Simulation summary

With HSE06+BSE, we obtain for zircon-type hafnium silicate (+1% biaxial strain parallel to (001)) (remark: doubtful: the k-points may have missed a band edge, or a crossing of bands) a binding energy of the lowest direct exciton of 1.075 eV.

With HSE06 hybrid DFT, we obtain for MgIn2S4 (space group I422) (at 4 GPa) a theoretical band gap of 1.53 eV.

Calculations on SnWO₅ (space group C2) (+3% strain along the [010] axis, no transverse cell relaxation) with MS2 yield a mean electron effective mass of 1.50 electron masses.

With HSE06+D3, we obtain for C₆H₂B₂Cl₂S₄ (space group P1̄) (at p = 2 GPa) a lattice constant a of 3.802 Å, a lattice constant b of 6.864 Å, a lattice constant c of 9.779 Å, a density of 1.976 g/cm³, a mean distance to the nearest neighbour of 1.484 Å and a mean distance from the S site to its 2 nearest neighbours of 1.756 Å.

Calculations on MgPd₂Zn (space group P4/mmm) (ordered P4/mmm structure with 33% unlike-atom pairs) with r2SCAN meta-GGA yield a volume of 14.8 Å³ per atom.

With PET-OMat-S (machine-learned potential), we obtain for FeCo₆Pt₇ (space group C2/m) a formation energy of -0.12 eV per atom.

With HSE06+D3, we obtain for C₆H₆N₄O₂ (space group P1̄) (+3% biaxial strain parallel to (001)) a theoretical band gap of 4.01 eV.

Calculations on vanadium tetraphosphide (VP₄) (space group C2/c) ((100) plane strained biaxially by +1.5%, remaining dimensions unchanged) with TM yield a density of states within about 0.2 eV of the Fermi level of 0.499 states/eV per atom.